Compound & System & Theory & Remark & IAO atomic charge of hafnium in the electronic ground state [e] \\
\hline
amorphous HfO2 on amorphous Al2O3 & Hf atom (bonded to 7 O at 2.06 to 2.27 Å; 5.8 Å into the amorphous HfO2 from the interface) in a stack & HSE06 & one small model of the interface & 1.60 \\